Simulation summary

Compound & System & Functional & Remark & Result \\
\hline
elementary step TiNF₂* → TiNF* + F* at the N/Ti-terminated (100) surface of TiN & - & optB88-vdW//rev-vdW-DF2 & this method puts whole depositions too far uphill & reaction energy with each species adsorbed separately 1.15 eV \\
polar orthorhombic (Pca21) Hf0.5Zr0.5O2 with Be on 3.12% of the cation sites and compensating vacancies on 1.56% of the O sites & stress-free, one quasi-random Zr16Hf15BeO63 cell & r²SCAN+rVV10 & - & ECN(Be) 3.0; mean bond length around Be 1.565 Å; ECN(Hf) 6.7; mean bond length around Hf 2.127 Å; ECN(Zr) 6.6; mean bond length around Zr 2.142 Å \\
gaseous OsC4O4 in the saturated vapor over solid Os3(CO)12 & P21/c phase, molecular solid, 4 formula units in each primitive cell & PBE0-D4//rev-vdW-DF2 & the same calculation in rev-vdW-DF2 missed its lab check on differences between like compounds; melting and decomposition are ignored; this method overstates metal-organics' vapor pressures, on average over tenfold & mole fraction at T(P_vap = 1 Torr) 1.2e-14 \\
crystalline Si(001) with a nitrided SiO₂ overlayer & regular Si-Si bond with added F (charge +1; 1.2 Å into the Si from the interface; nearest its centre are F at 0.3 Å, Si at 1.8 Å and Si at 2.0 Å) in a stack & PBEsol on HSE06 geometries & atoms' shifts narrowly missed their lab check; one small model of the interface & initial-state Si 2p binding energy shift due to the defect, for a single atom 1.8 Å from the defect centre 1.05 eV; initial-state Si 2p binding energy shift due to the defect, for a single atom 2.0 Å from the defect centre 1.08 eV; initial-state N 1s binding energy shift due to the defect, for a single atom 2.6 Å from the defect centre 0.48 eV; defect-induced ΔE_B(O 1s) (initial state, one atom 2.9 Å from the defect center, lower of 2 distinct values there) 0.45 eV; initial-state contribution to the defect-induced O 1s binding-energy shift ΔE_B of an individual atom 2.9 Å from the defect center (algebraically higher of 2 distinct shifts at that distance) 0.57 eV; initial-state ΔBE(Si 2p) due to the defect (avg. of 2 atoms, 3.0 Å from defect center) 0.44 eV \\